Crystal & Symmetry & Case & Theory & ΔE_CO* (BEEF-vdW) [eV] \\
\hline
Zr2N & P42/mnm & (110) surface & BEEF-vdW, on RPBE's structures & -2.26 \\
Nb$_5$Ba$_2$O$_9$ (001) surface & No. 123 & - & BEEF-vdW, on RPBE's structures & -0.87 \\
RuNi$_3$V$_4$Zr$_4$ (100) surface & No. 38 & - & BEEF-vdW, on RPBE's structures & -2.64 \\
Zr$_7$Hf (010) surface & No. 71 & - & BEEF-vdW, on RPBE's structures & -3.35 \\
W$_4$B$_3$ (001) surface & No. 7 & slab: large & BEEF-vdW, on RPBE's structures & -1.72 \\
FeHf$_3$Si$_3$ (001) surface & No. 12 & slab: large & BEEF-vdW, on RPBE's structures & -1.48 \\
InZr3N2 & P63/mmc & (10-10) surface & BEEF-vdW, on RPBE's structures & -1.43 \\
Rh$_6$HoGeSi$_3$ (10$\bar{1}$1) surface & No. 187 & - & BEEF-vdW, on RPBE's structures & -1.71 \\
CuMoTi$_2$ (001) surface & No. 123 & - & BEEF-vdW, on RPBE's structures & -2.92 \\
half-Heusler RhTiSb (110) surface & No. 216 & - & BEEF-vdW, on RPBE's structures & -1.54 \\
Pt$_2$Ge$_3$ (410) surface & No. 62 & - & BEEF-vdW, on RPBE's structures & -0.88 \\
Pd$_5$Ti (131) surface & No. 65 & slab: large & BEEF-vdW, on RPBE's structures & -1.52 \\